DFT results

CaInVF6 in P312 (uniaxial [0001] strain of -0.75%) was studied in HSEsol, where its magnetic moment per atom equals 0.22 μ_B/atom.

Mn3Rh in Pm-3m ((001) biaxial strain, ε = +2.25%) was studied in PBEsol+SOC, where its magnetic moment per atom equals 0.41 μ_B/atom.